Computed values

Within a mean-field microkinetic model on RPBE//rev-vdW-DF2 (worse than guessing on published processes), thermal ALD of TiSi2 on Si-terminated C54-TiSi2(111) from TiCpCl3, then Si2Cl6, then H2 (doses: 10 Pa for 2 s then 100 Pa for 10 s then 100 Pa for 10 s, with 5 s purges) (remark: this model missed its lab check; the model has no sink for the precursor's carbon, so any that stays limits growth; saturation is unsure, as dense layers rebuild the surface; no growth of TiSi2; that may be false, as this functional puts deposition too far uphill) is found to have a net GPC (Si, 100 °C) of 0.00 atoms/nm², a net GPC (Ti, 100 °C) of 0.00 atoms/nm², a net GPC (Si, 200 °C) of 0.00 atoms/nm², a net GPC (Ti, 200 °C) of 0.00 atoms/nm², a net GPC (Si, 300 °C) of 0.00 atoms/nm² and a net GPC (Ti, 300 °C) of 0.00 atoms/nm².